First-principles data

| Crystal | Symmetry | System | Theory | Result |
|---|---|---|---|---|
| (0001)-oriented rhombohedral Sc2O3 surface | R-3c | film 9.4 angstroms in thickness | r2SCAN meta-GGA | ionization energy 8.5 eV |
| CsCaCl3 | Cmmm | neutral Ca vacancy, under -1.5% of biaxial strain in the (110) plane (on the ordered crystal's own axes), 30-atom cell | DFT (PBE) | mean outward shift of the defect site's first shell of neighbours 0.034 Å; largest shift of a host atom 0.198 Å |
| monoclinic TaNb2Se6 | C2/m | - | vdW-DF-cx | density of states within about 0.2 eV of the Fermi level 0.440 states/eV per atom |
| cubic ordered AlSb0.25P0.75 | P-43m | - | PBE0@PBE | computed band gap 1.8 eV |
| CsCl-type LiAg | - | - | r2SCAN meta-GGA | density of states within about 0.2 eV of the Fermi level 0.275 states/eV per atom; mean Fermi velocity 9.391 10⁵ m/s |
| (11-20)-oriented hexagonal KCaCO3F surface | P-6m2 | film 12.9 angstroms in thickness | DFT (PBE) | surface energy 0.4 J/m² |
| (100)-oriented orthorhombic InGa2As3 surface | Imm2 | film 8.2 angstroms in thickness | HSEsol | ionization energy 5.4 eV |
| (100)-oriented monoclinic ordered RuGe0.5Si0.5 surface | P2_1 | film 4.8 angstroms in thickness | DFT (PBE) | work function 4.5 eV |